PBEsol run on Ag2Al (P4/nmm), (100) surface plane, film thickness 8.6 Å finished: E_surf = 1.13 J/m2
sX-LDA run on CsAcSSe (R3m), (11-20) surface plane, film thickness 6.7 Å (remark: doubtful: it includes the strain energy of another functional's geometry) finished: E_surf = 0.66 J/m2
PBEsol run on La2RuPd (Fm-3m), (110) surface plane, film thickness 7.5 Å finished: E_surf = 1.02 J/m2
PBEsol run on Sc4CoPd2Zn (R-3m), (10-10) surface plane, film thickness 6.6 Å finished: E_surf = 1.60 J/m2
PBEsol run on PuSbTe (P4/nmm), (100) surface plane, film thickness 4.3 Å finished: E_surf = 0.74 J/m2
HSE12s run on Au3SnBi3 (R-3), (10-11) surface plane, film thickness 13.6 Å (remark: doubtful: it includes the strain energy of another functional's geometry) finished: E_surf = 0.24 J/m2
r2SCAN+SOC run on CaZnSn (Pnma), (001) surface plane, film thickness 7.9 Å (remark: doubtful: it includes the strain energy of another functional's geometry) finished: E_surf = 0.89 J/m2
PBEsol run on V2GaC (R3m), (11-20) surface plane, film thickness 7.2 Å finished: E_surf = 2.98 J/m2